According to RPBE, cobalt incorporated on the nickel sublattice at the Σ5 (210) symmetric tilt grain boundary about [001] in CsCl-type NiAl (1.36 solute atoms per nm²) (remark: not checked against measurements; the solute's site lies off the boundary plane) has a segregation energy relative to the equivalent site in bulk NiAl (negative if bound), most stable site of 0.02 eV.